{"formula": "Co₂Fe₂Ga₂NbZr", "sg": "No. 115", "xc": "r2SCAN+rVV10", "mean atomic volume [Å³ per atom]": 13.5}